First-principles data

| Formula | Symmetry | Case | Method | Lattice strain Δd/d_0 of the (001) planes [%] |
|---|---|---|---|---|
| Ru7Ti2Ta5 | P4/mmm | -0.75% equibiaxial strain in (001) | PBEsol | 0.916 |
| GaPSe4 | I-4 | -2.4% equibiaxial strain in (001) | PBE | 2.373 |
| NbFeBa2O6 | P4/mmm | +0.8% equibiaxial strain in (001) | PBEsol | -0.778 |
| CuPdLa2Sb4 | P-4m2 | -3% equibiaxial strain in (001) | PBEsol | 3.891 |
| TiSi2C3 | I-4m2 | -2% biaxial strain in the (001) plane | PBE | 1.573 |
| Ni6PtFe | P4/mmm | -4.5% equibiaxial strain in (001) | PBEsol | 5.172 |
| CoNi4Si10 | I4/mmm | -1% biaxial strain in the (001) plane | PBE | 1.570 |
| tetragonal perovskite RuSrO3 | I4/mcm | -2.4% equibiaxial strain in (001) | PBE | 2.135 |
| ordered SnSe0.25Te0.75 | P4/mmm | -4.5% equibiaxial strain in (001) | PBEsol | 0.382 |
| NbTi2N3 | I4/mmm | +2.25% equibiaxial strain in (001) | r2SCAN | -0.953 |
| ordered Hf0.5Ti0.5O2 | I-4m2 | -1.2% equibiaxial strain in (001) | PBEsol | 1.703 |
| delta′-Ti2N | - | -1.5% equibiaxial strain in (001) | PBE | 0.870 |
| NiTiSi2 | P4/mmm | +2% equibiaxial strain in (001) | PBEsol | -1.707 |
| Hf4CP4 | I4/mmm | -2.4% equibiaxial strain in (001) | PBEsol | 3.028 |
| BiNaS2 | I41/amd | +1% equibiaxial strain in (001) | PBEsol | -0.407 |
| Zr2Hf5C7 | I4/mmm | -2% equibiaxial strain in (001) | PBEsol | 0.807 |